First-principles data

Task: estimate the HSE06 ΔSCF result for an O atom (bonded to 1 Si at 1.63 Å, 1 Hf at 2.08 Å and 1 Zr at 2.34 Å; 3.2 Å from the defect's centre; at the interface) at an O vacancy with added F (charge 0; spin moment 1 μB; 0.7 Å into the orthorhombic Hf0.5Zr0.5O2 from the interface) in a stack of o-phase Hf0.5Zr0.5O2(100) on an amorphous SiO2 layer (remark: atoms' shifts narrowly missed their lab check; one small model of the interface; the alloy is an ordered stand-in; the mean of any spin-split line).
Answer: core-level O 1s binding-energy shift (relative to the same atom without the defect) -0.18 eV

Q: What does HSE06-D3(BJ)//r²SCAN+rVV10 give for the etch step (*N)SiF3 + HF(g) + HF(g) → *NH + HF(g) + SiF4(g) (HF breaking the last Si-N back bond, with a second HF as the proton's relay; once the site has reacted with 2 HF) on a-Si3N4 slab carrying 4.3 F and 4.3 NH per nm² of surface (surface Si with pre-reaction bonds to F of 1.57, 1.57 and 1.58 Å and to N of 1.68 Å, of which the 1.68 Å one breaks, lateral cell area 1.16 nm²) (remark: not checked against measurements; a proton is already shared or passed in the adsorbed state; one patch of a glass that a learned potential made; one site of one small amorphous model; the reference surface relaxed to a lower form; the surface is metastable, as it has a lower form)?
A: The co-adsorption energy of both molecules before reaction (negative if bound) is -1.28 eV.

Task: estimate the harmonic transition-state theory on rev-vdW-DF2 result for the surface reaction CHC_ads → C2_ads + H_ads on Ti5Si3(0001), Si/Ti termination (remark: this method missed its lab check on barriers; the program warned about an electronic state; an adsorbed atom has sunk below the surface).
Answer: log10 of the backward rate constant in s⁻¹ (300 °C, per site at unit coverages) -10.6

Q: What does LC-ωPBE-D3(BJ)/SMD//B3LYP-D4 with no outer waters and a literature proton hydration energy give for the reaction [Ga(C10H12N2O8)]⁻ + H2O ⇌ [Ga(C10H12N2O8)(OH)]²⁻ + H⁺ in aqueous solution (ligand, in any protonation state: ethylenediaminetetraacetate) (remark: the same calculation in ωB97M-V/SMD missed its lab check; the method's mean absolute error on like measurements is 4.1 log units)?
A: The pKa at 25 °C is 14.5.

Task: estimate the transition-state theory on HSE06-D3(BJ)//r²SCAN+rVV10 with a CCSD(T) cluster correction result for the reaction O-SnCl3* + NH3 → O-SnCl2(NH2)* + HCl (co-reactant's ligand exchange; following O-H* + SnCl4 → O-SnCl3* + HCl; the grafted Sn is bonded to one O of the surface) on α-cristobalite SiO2(101) surface with 4.9 single silanol groups/nm² (lateral cell size 1.63 nm²) (remark: r2SCAN+rVV10 missed its lab check on barriers; a lower path may exist; the products lie above the transition state).
Answer: log10 of the rate of crossing the barrier in s⁻¹ (from the gas at 1 Torr, per free site, 400 °C) 0.8, log10 of the rate constant of crossing the barrier in s⁻¹ (from the adsorbed state, 100 °C) -5.6, log10 of the rate constant of crossing the barrier in s⁻¹ (from the adsorbed state, 200 °C) -1.9, log10 of the rate constant of crossing the barrier in s⁻¹ (from the adsorbed state, 300 °C) 0.5 and log10 of the rate constant of crossing the barrier in s⁻¹ (from the adsorbed state, 400 °C) 2.2

Q: What does PBE0-D3(BJ)//ωB97X-D3(BJ) give for the gas-phase abstraction by O from the cobalt complex Co(tmeda)Cl2, yielding Co(CH3N(CH2)CH2CH2N(CH3)CH3)Cl2 and OH (tmeda: tetramethylethylenediamine) (remark: the same calculation in ωB97M-V missed its lab check on activation energies; spin-contaminated; a far lower saddle may exist)?
A: The activation enthalpy at 298 K (from separated reactants, doublet path) is -60.3 kJ/mol.

Q: What does PBE0-D3(BJ) on r²SCAN+rVV10 geometries give for the reaction Ge-Se + HF → Ge-F + H-Se of one molecule with one Ge-Se bond in GeSe2 in non-crystalline form (one representative site, d(Ge–Se) = 2.37 Å, ∠Ge–Se–Ge = 98°, attacked Ge bound to 4 Se, leaving Se to 2 Ge) (remark: a learned potential made the glass; the highest of 2 saddles)?
A: The calculated gap of the cell at Γ (at the transition state) is 2.24 eV.

Task: estimate the r²SCAN ΔSCF result for the nearest metal to an H on metal at an O vacancy holding two H (charge 0) in amorphous In-Zn-O with In:Zn = 1:1 (remark: not checked against measurements; a learned potential made the glass; some sites aren't minima in HSE06; some sites include a lasting rearrangement of the glass).
Answer: core-level In 3d binding-energy shift (relative to its element's mean in the defect-free film, mean over 8 sites where that is In) -0.01 eV, core-level In 3d binding-energy shift (relative to its element's mean in the defect-free film, lowest of 8 sites where that is In) -0.20 eV, core-level In 3d binding-energy shift (relative to its element's mean in the defect-free film, highest of 8 sites where that is In) 0.18 eV, scatter (1σ) of the core-level In 3d binding-energy shift (over 8 sites where that is In) 0.13 eV, core-level Zn 2p binding-energy shift (relative to its element's mean in the defect-free film, mean over 5 sites where that is Zn) 0.13 eV and core-level Zn 2p binding-energy shift (relative to its element's mean in the defect-free film, lowest of 5 sites where that is Zn) -0.17 eV

Task: estimate the LAK with a full core hole on r²SCAN geometries result for an O atom (of a hydroxyl; neighbours In at 2.16 Å (which has 6 O), In at 2.20 Å (6 O), In at 2.36 Å (6 O); H at 0.975 Å; 0.98 Å from the defect) at interstitial H (charge +1; as a hydroxyl; nearest metals In at 2.5 Å, Zn at 2.6 Å, In at 2.6 Å, Zn at 2.7 Å and Zn at 2.8 Å) in amorphous In-Ga-Zn oxide (In:Ga:Zn = 2:1:3) (1 eV broadening, energy scale calibrated to ZnO's measured peak) (remark: not checked against measurements; a learned potential made the glass).
Answer: peak cross-section of the O K-edge absorption (1st of 3 peaks) 1.27 Mb, peak cross-section of the O K-edge absorption (2nd of 3 peaks) 0.86 Mb and peak cross-section of the O K-edge absorption (3rd of 3 peaks) 0.82 Mb

Task: estimate the PBEsol ΔSCF on r²SCAN+rVV10 geometries result for an O atom (bonded to C and Si, and to 2 Hf of the surface) of intact adsorbed Si(OEt)4 on bare, unpassivated (001) surface of the monoclinic polymorph of HfO2 (adsorbed at a surface density of 0.95 × 10¹⁴ per cm²) (remark: its lab check passed, but had no case like this; the surface is metastable, as it has a lower form; partly dissociated, with a bond stretched by over 18%; at best metastable, as a reacted form is lower).
Answer: core-level O 1s binding energy (from the vacuum level of the adsorbate-free surface, calibrated to one measured line) 537.72 eV and core-level O 1s binding-energy shift (relative to the substrate's own line) 1.54 eV

Q: What does HSE06 give for P at an interstitial site (P_i) in bixbyite In2O3 (Ia-3, no. 206) (net charge +5 e) (remark: rough, as an atom is too loosely held to be harmonic)?
A: The stretching force constant between P and O (the nearest O) is 33.8 eV/Å² and the stretching force constant between P and O (the 2nd to 4th nearest O) is 30.9 eV/Å².

Q: What does ωB97X-D3(BJ) give for the transition state of the gas-phase addition MoO2(acac)2 + NH3 → Mo(NH2O)(acac)2(OH) (triplet path; acac: acetylacetonate)?
A: The magnitude of the imaginary frequency is 1161 cm-1, the Mo-N distance (additional bond between the two reactants) is 2.97 Å, the Mo-N Mayer bond order (additional bond between the two reactants) is 0.13, the total Hirshfeld charge on the first reactant's atoms is -0.41 e and the net spin population on the first reactant's atoms is 1.71.

Task: estimate the harmonic transition-state theory on RPBE//rev-vdW-DF2 result for the reaction Rh(EtCp)(chd)* + O* → Rh(chd)* + cyclo[C(CH2CH3)(O)CHCHCHCH]* on Rh(211) precovered with 7.9 O per nm² (1.78 nm² cell, chd: 1,3-cyclohexadiene) (remark: the layer rearranges into a higher form than its reference, and a lower one may exist; an adsorbate's ring lies on the surface, and has nearly left its metal; the surface itself rearranges; DFT didn't follow the whole path; may be too fast, as any rise to the separated fragments isn't counted).
Answer: log10 of the forward rate constant in s⁻¹ (200 °C, per site at unit coverages) -4.0, log10 of the forward rate constant in s⁻¹ (300 °C, per site at unit coverages) -1.0 and log10 of the forward rate constant in s⁻¹ (400 °C, per site at unit coverages) 1.2

Q: What does r²SCAN+rVV10 give for the band of the W-C stretch of C bonded to O and W (2 modes per cell) at the reacting site after the step W(CO)6 → W(CO)5* + CO* on bare (0001)-oriented Ru (A_cell = 1.0 nm²) (remark: not checked against measurements; the product may have lower forms)?
A: The infrared intensity (per cell, field normal to the surface) is 5.9 km/mol.

Q: What does B3LYP-D4/C-PCM give for the second transition state in the aqueous cleavage of the Si-O bond of Si(OH)F2-OH by HF with H3PO4 (3 further explicit waters, etchant at 1 mol/L, its parts already together, associative path; at this point: H transfer)?
A: The Si-O distance (bond to the leaving group) is 1.700 Å and the magnitude of the imaginary frequency is 415 cm-1.

Q: What does r²SCAN on HSE06 geometries give for the Ca–Ti complex (Ca_Al–Ti_Al) in wurtzite AlN (P6_3mc, no. 186) (charge +1, spin 1/2, about C1 symmetry, nucleus: N with 4 Al at 1.85 to 1.90 Å, 2.79 Å from the atom with the most spin)?
A: The quadrupole coupling eQVzz/h of ¹⁴N is 0.10 MHz and the net spin on the atom (in its Voronoi cell) is 0.057 electrons.